Calculated properties

At the PET-OMAD-S (machine-learned potential) level, ordered Mg0.75Zn0.25O in P-6m2 (+3% uniaxial strain along [11-20]) shows an E_strained − E_unstrained of 2.432 meV/atom and a longitudinal stress in uniaxial tension (+) or compression (−) of 2.352 GPa.